First-principles data

[optB88-vdW//r2SCAN+rVV10] a-SiO2 slab with 4.1 surface OH per nm², tricarbonyl(trimethylenemethane)ruthenium adsorbed on a full inhibitor layer of (3-aminopropyl)triethoxysilane (bound by APTES + H* → SiC7H18NO2* + C2H6O; 1.4 per nm²), lateral cell area: 1.45 nm² (remark: not checked against measurements; one patch of a glass that a learned potential made; the slab has a lower form): molecular adsorption energy (negative if bound) = -0.83 eV
[optB88-vdW//r2SCAN+rVV10] Si(100)-(2×1), with one H on each dimer atom, carrying the product of MoO2Br2 → MoOBr2(H)* + O* (with what it took from the surface in brackets), H2 adsorbed, lateral cell area: 1.18 nm² (remark: not checked against measurements): molecular adsorption energy (negative if bound) = -0.08 eV
[optB88-vdW//r2SCAN+rVV10] a-HfO2 slab with 6.7 surface OH per nm², MoCl5 adsorbed on a full inhibitor layer of ethanol (bound by EtOH + OH* → C2H5O* + H2O; 5.9 per nm²), less one molecule per cell,, lateral cell area: 1.19 nm² (remark: not checked against measurements; its electronic state is in doubt; one patch of a glass that a learned potential made; the adsorbed precursor has a lower state, perhaps behind a barrier): molecular adsorption energy (negative if bound) = -0.91 eV
[rev-vdW-DF2//r2SCAN+rVV10] bare copper(111), bis(cyclopentadienyl)ruthenium adsorbed on a full inhibitor layer of acetic acid (bound by AcOH → C2H3O2* + ½ H2; 6.7 per nm²), lateral cell area: 1.48 nm² (remark: not checked against measurements): molecular adsorption energy (negative if bound) = -0.36 eV
[r2SCAN+rVV10] a-Si3N4 with 4.3 NH2/nm² and 4.3 NH/nm², MoO2Cl2 adsorbed on a full inhibitor layer of trichloro(propyl)silane (bound by Si(nPr)Cl3 + H* → SiC3H7Cl2* + HCl; 2.6 per nm²), lateral cell area: 1.16 nm² (remark: not checked against measurements; one patch of a glass that a learned potential made; the slab has a lower form): molecular adsorption energy (negative if bound) = -0.56 eV
[optB88-vdW//r2SCAN+rVV10] bare cobalt(0001), MoO2Cl2 adsorbed on a full inhibitor layer of 3-hexyne (bound by hexyne → C6H9* + ½ H2; 3.4 per nm²), less one molecule per cell,, lateral cell area: 1.47 nm² (remark: not checked against measurements; the reference layer relaxed to a lower form): molecular adsorption energy (negative if bound) = -2.40 eV
[r2SCAN+rVV10] bare ruthenium(0001), (1-ethyl-1,4-cyclohexadiene)(ethylbenzene)ruthenium adsorbed on a full inhibitor layer of bis(dimethylamino)dimethylsilane (bound by SiMe2(NMe2)2 → SiC6H17N2* + ½ H2; 1.9 per nm²), less one molecule per cell,, lateral cell area: 1.57 nm² (remark: not checked against measurements): molecular adsorption energy (negative if bound) = -1.60 eV
[rev-vdW-DF2//r2SCAN+rVV10] bare tungsten(110), MoO2Cl2 adsorbed on a full inhibitor layer of bis(dimethylamino)dimethylsilane (bound by SiMe2(NMe2)2 → SiC4H12N* + C2H6N*; 1.3 per nm²), lateral cell area: 1.48 nm² (remark: not checked against measurements): molecular adsorption energy (negative if bound) = -2.92 eV
[optB88-vdW//r2SCAN+rVV10] (0001) face of 4H-SiC with a single OH on every outermost silicon, (dimethylamino)trimethylsilane adsorbed, lateral cell area: 0.98 nm² (remark: not checked against measurements; on the hexagonally stacked one of this polytype's two terraces): molecular adsorption energy (negative if bound) = -0.77 eV
[rev-vdW-DF2//r2SCAN+rVV10] a-Al2O3 slab with 7.2 surface OH per nm², MoO2Cl2 adsorbed on a full inhibitor layer of trichloro(propyl)silane (bound by Si(nPr)Cl3 + H* → SiC3H7Cl2* + HCl; 2.7 per nm²), less one molecule per cell,, lateral cell area: 1.11 nm² (remark: not checked against measurements; one patch of a glass that a learned potential made; the slab has a lower form): molecular adsorption energy (negative if bound) = -0.92 eV
[r2SCAN+rVV10] amorphous TiO2 with 4.1 OH per nm², HfCl4 adsorbed on a full inhibitor layer of trimethoxy(propyl)silane (bound by Si(nPr)(OMe)3 + H* → SiC5H13O2* + CH4O; 2.0 per nm²), 1.46 nm² cell (remark: not checked against measurements; it binds more strongly between the inhibitors; one patch of a glass that a learned potential made): molecular adsorption energy (negative if bound) = -1.51 eV
[r2SCAN+rVV10] OH-covered Cu2O(100) (5.6 bridging OH per nm²), a model for native Cu oxide, bis(2,4-dimethylpentadienyl)ruthenium adsorbed, lateral cell area: 1.43 nm² (remark: not checked against measurements): molecular adsorption energy (negative if bound) = -1.02 eV